PdPbF6 (space group R-3, no. 148), +2% biaxial strain in the (0001) plane, other dimensions held / PBEsol / calculated band gap 1.63 eV
SrRuRhP2 (space group I-4m2, no. 119) / r2SCAN-L / volume 18.7 Å³/atom
Pt5Rh (space group P-62m, no. 189) / SCAN+rVV10 / volume 14.6 Å³/atom
TeI3 (space group Cm, no. 8), on the lattice of TeBr3 / PET-MAD-S 1.6+D3(BJ) (machine-learned potential) (remark: without LO-TO splitting) / highest zone-center phonon 199 cm-1
BaCaAu4Si4 (space group Cmmm) / PBEsol / volume 19.6 Å³/atom
Ca2Rh3Mg (space group R-3m, no. 166) / r2SCAN / density of states within about 0.2 eV of the Fermi level 0.664 states/eV per atom
YAuOSe (space group Cmme, no. 67) / PBEsol / lowest optical phonon at the zone centre (negative if imaginary) 32.34 cm⁻¹
YHf2B6 (space group P6/mmm) / r2SCAN (remark: without LO-TO splitting) / highest zone-center phonon 816 cm-1
Mg4SnS5 (space group Immm, no. 71) / PBEsol / electron effective mass 0.37 m_e
Ba4PbO5 (space group I4, no. 79), +3% biaxial strain in the (001) plane / SCAN+rVV10 / volume 21.1 Å³/atom
TaV2N3 (space group R32) / HSE06 / density of states within about 0.2 eV of the Fermi level 0.043 states/eV per atom
Pb6ZnSe7 (space group I4/mmm) / r2SCAN / formation energy -0.62 eV/atom
ScAgSe2 (space group R3m, no. 160), +3% uniaxial strain along [0001] / N12-SX / calculated band gap 1.56 eV
LiK2BiCl6 (space group R3, no. 146) / r2SCAN / lowest optical phonon at the zone centre (negative if imaginary) 19.97 cm⁻¹ / mean electronic relative permittivity 3.021 / long-wavelength refractive index (mean over directions) 1.738 / birefringence (extraordinary less ordinary index) -0.009
AlBN2 (space group Pmc21), -3.6% biaxial strain in the (100) plane / HSE06+BSE / refractive index at 589 nm with excitons 2.249
Ti2BiAs3 (space group Fmm2, no. 42) / PBEsol+DMFT / largest lasting moment of a d shell in the paramagnet 0.089 μB / largest instantaneous moment of a d shell 1.622 μB / mass enhancement of the quasiparticles 1.131